Calculated properties

[r2SCAN] YCu4P2 (space group P42/mnm) (remark: metallic, and in good metals electrons carry most of the heat): electronic thermal conductivity from the Wiedemann–Franz law at 300 K = 43 W m⁻¹ K⁻¹, ratio of bulk to shear moduli (K/G) = 2.16, longitudinal speed of sound = 5.59 km/s, transverse sound velocity = 2.99 km/s, Debye velocity = 3.34 km/s, Debye temperature (ΘD) = 413 K, glass limit of κ_lat = 1.1 W m⁻¹ K⁻¹
[r2SCAN] HoAu2 (space group I4/mmm) (remark: metallic, and in good metals electrons carry most of the heat): electronic thermal conductivity from the Wiedemann–Franz law at 300 K = 74 W m⁻¹ K⁻¹, ratio of bulk to shear moduli (K/G) = 2.65, longitudinal speed of sound = 3.36 km/s, transverse sound velocity = 1.68 km/s, Debye velocity = 1.89 km/s, Debye temperature (ΘD) = 206 K, glass limit of κ_lat = 0.50 W m⁻¹ K⁻¹
[r2SCAN] NbGaSi (space group Cmcm) (remark: metallic, and in good metals electrons carry most of the heat): carrier thermal conductivity LσT at 300 K calculated with PBEsol = 45 W m⁻¹ K⁻¹, ratio of bulk to shear moduli (K/G) = 1.41, longitudinal speed of sound = 6.73 km/s, transverse sound velocity = 4.06 km/s, Debye velocity = 4.49 km/s, Debye temperature (ΘD) = 537 K, glass limit of κ_lat = 1.3 W m⁻¹ K⁻¹
[r2SCAN] Mn3Al5 (space group I4/mmm) (remark: metallic, and in good metals electrons carry most of the heat): carrier thermal conductivity LσT at 300 K calculated with PBEsol = 33 W m⁻¹ K⁻¹, ratio of bulk to shear moduli (K/G) = 1.14, longitudinal speed of sound = 6.95 km/s, transverse sound velocity = 4.41 km/s, Debye velocity = 4.85 km/s, Debye temperature (ΘD) = 598 K, glass limit of κ_lat = 1.5 W m⁻¹ K⁻¹